formula  space group  functional  volume [Å³ per atom]
OsYO4  P2/c, monoclinic  r²SCAN  12.3